Computed values

Calculations on monoclinic LaYO3 (lanthanum yttrium oxide) (P21/m, monoclinic) with PBEsol yield a ⟨d_NN⟩ (Y site, 5-fold coordination) of 2.270 Å.